First-principles data

Within DD-r2SCAN, W substituting for In paired with a Zn antisite on the Ga site in monoclinic indium gallium zinc oxide (InGaZnO4) (P2/m, #10) (ordered-cation cell, In site, coordination number 6 (O), d_avg = 2.19 Å, M = 0 μB (q = +2), M = 1 μB (q = +1)) (remark: such barriers missed their lab check, and real ones can be far lower) is found to have a classical electron trapping barrier from configuration-coordinate potential energy curves, defect charge +2 before capture of 0.00 eV, a Marcus-theory energy barrier to electron capture, initial charge +2 of 0.00 eV, a classical hole capture barrier at charge +1 from the configuration coordinate diagram of 1.36 eV and a nonradiative hole capture barrier in the Marcus approximation, charge state +1 before capture of 0.53 eV.
two GaSe-type AlS layers stacked antiparallel in the AbbA BaaB sequence (stacking listed bottom to top, anions in uppercase) was studied in optB86b-vdW (remark: not checked against measurements), where its Ev vs. top-surface vacuum level equals -6.194 eV and its conduction band edge with respect to the vacuum level above the slab equals -4.382 eV.
a free-standing (100)-cut slab of CaF₂-type CeO2 (Fm-3m) containing 6 cation planes (1 O removed per 29 Å² of each surface, with 2 Cl added in place of each) was studied in HSE06 on r2SCAN+rVV10 geometries (remark: this method missed its lab check; the k-mesh can miss a band edge), where its ionization energy from the bulk VBM averaged over both surfaces equals 9.86 eV.
A free-standing 0.44 nm diameter [10-10] nanowire of Pt2Al3 (P-3m1) (7 atoms per repeat, as Al4Pt3) was studied in r²SCAN (remark: this method missed its lab check on elements' work functions; partly reconstructed from the ideal cut; counted from a Fermi level inside its gap), where its WF equals 3.94 eV.
Within HSE, O on C's site next to a vacancy of C in 4H-SiC (P63mc) (on the hexagonal site of C and the quasi-cubic site of C, net spin 1 μB at charge +3 and 0 μB at charge +2) (remark: one charge is never the lowest (negative U); the pair isn't bound at some charges; such barriers missed their lab check, and real ones can be far lower) is found to have a Marcus-theory energy barrier to electron capture, initial charge +3 of 2.42 eV, a classical hole capture barrier at charge +2 from the configuration coordinate diagram of 0.04 eV and a nonradiative hole capture barrier in the Marcus approximation, charge state +2 before capture of 0.04 eV.
Within ωB97M-V/SMD//B3LYP-D4, the first transition state in water of acid Si-O bond hydrolysis in Si(OH)F2-OSiH3, cluster model of SiO2, with H3O⁺ (1 further explicit water, etchant at 1 mol/L, associative path; at this point: Si-O forms) is found to have a Wiberg bond index (WBI) for the Si-O bond to the departing group of 0.75, an IAO atomic charge at the Si centre of 2.04 e, an intrinsic atomic orbital (IAO) charge of the departing oxygen of -1.02 e and a Wiberg index of the developing Si···O bond of 0.22.
Within r²SCAN, a Ga atom (bonded to 4 O; 3.01 Å from the defect) at interstitial H (charge +1; as a hydroxyl; nearest metals Ga at 2.3 Å, Ga at 2.4 Å, Ga at 2.7 Å, Ga at 2.7 Å and Ga at 3.0 Å) in amorphous Ga2O3 (remark: not checked against measurements; a learned potential made the glass; without the cell's charged background, about 0.2 eV higher per unit of positive charge; with the core hole its sign may differ) is found to have an initial-state ΔBE(Ga 1s) vs. the Ga mean in the defect-free film of 0.17 eV and an initial-state chemical shift of the Ga 1s XPS binding energy from the same atom's defect-free value of 0.10 eV.
Mo diffusion along the Σ3(111)[1-10] symmetric tilt GB in fcc Rh was studied in r²SCAN (remark: this method missed its lab check), where its Q = E_f + Em along [1-10] (E_f = 0 if no defect must form) equals 3.45 eV, its Q = E_f + Em along [11-2] (E_f = 0 if no defect must form) equals 3.45 eV, its activation energy in the easiest direction minus the bulk value equals -0.48 eV and its ΔQ + E_seg for the direction of lowest activation energy, with ΔQ = Qgb − Q_bulk equals -0.54 eV.